compound; space group; case; theory; remark; result
LiGaGe2N4; I-4; -; a calculation of effective masses (r2SCAN on HSE06's structure, without spin-orbit coupling); -; "lightest principal electron mass 0.24 m_e; m*e along the heaviest axis 0.25 m_e; conduction-band density of states effective mass 0.24 m_e; energy separation to the next conduction band at the CBM 0.97 eV; minimum CB to CB+1 separation ΔE_min around the CBM 0.91 eV; energy of the lowest opposite-spin conduction state above the conduction band minimum 0.00 eV"
Ta3Sb5O16; P-1; -; r²SCAN; -; net magnetic moment μ 0.00 μB/atom
TiGe4Te5; Cm; -; r2SCAN+D4; -; "maximum on-site magnetic moment 1.48 Bohr magnetons; μ_0M_s 0.00 T"
W2O7; I-4; -; r²SCAN; -; bulk modulus K 109 GPa
SiSe; C2/m; -; r2SCAN+rVV10; -; net magnetic moment μ 0.00 μB/atom
W(AsO3)(AsO4); P-3; -; r2SCAN+U; -; ΔEf -1.59 eV per atom
Ag5Hf2F13; P1; -; HSE06; -; "theoretical minimum direct band gap 2.72 eV; theoretical band gap with SOC 2.65 eV"
LaCrN3; C2/c; -; MS2; -; ΔEf -0.87 eV per atom
V3Ni; Pm-3n; (211) surface; r²SCAN; -; surface energy γ 2.75 J/m²
LiB6C; Amm2; -; r2SCAN+rVV10; -; "ρ_calc 2.30 g/cm³; E_hull (compound itself excluded from the hull) 79 meV/atom; cohesive energy Ec 6.09 eV per atom"
Mn3Nb7O14; Cmcm; -; r²SCAN; -; V/N 11.9 Å³ per atom
MgGaS2Cl; P-3m1; -; r²SCAN; -; "ρ_calc 2.93 g/cm³; E_hull (compound itself excluded from the hull) 10 meV/atom; cohesive energy Ec 3.75 eV per atom"
Re3TcC2; P-3m1; -; r²SCAN; -; bulk modulus K 409 GPa
(001)-oriented La4Cu2Te3 surface; Cmc2_1; -; r²SCAN; -; surface energy γ 0.84 J/m²
Ni7Ga2O10; Cm; -; r2SCAN+U; -; ΔEf -1.46 eV per atom
(100)-oriented Hf5Ta2N10 surface; C2/m; -; r²SCAN; may be polar; surface energy γ 2.19 J/m²
KTaN2; R-3m; -; RPA on RPBE's orbitals, for r2SCAN+rVV10's lowest face; -; RPA surface energy 0.70 J/m²
Ac2AsSe; R-3m; -; r²SCAN; -; "G 36 GPa; E-modulus 92 GPa"
La2TmRu2; I4/mmm; -; r²SCAN; -; "ρ_calc 9.80 g/cm³; DOS at the Fermi level 0.762 per eV per atom"
Tc3As7; Im-3m; -; r2SCAN+rVV10; -; ΔEf -0.27 eV per atom
La2O2(O2); P3_121; -; r²SCAN; -; "ρ_calc 6.09 g/cm³; E_hull (compound itself excluded from the hull) 5 meV/atom; cohesive energy Ec 6.34 eV per atom"
Ba2PtH4; Pnma; -; r2SCAN+rVV10; -; bulk modulus K 41 GPa
La2Ni3; Cmcm; -; r²SCAN; the magnetic order is undecided; "maximum on-site magnetic moment 0.34 Bohr magnetons; μ_0M_s 0.00 T; absolute value of the spin polarization at EF 0.00 %; ferromagnetic stabilization energy relative to the lowest competing magnetic order -2 meV per magnetic atom"
ZnSi(BO3)2; R-3; -; HSEsol; -; V/N 8.0 Å³ per atom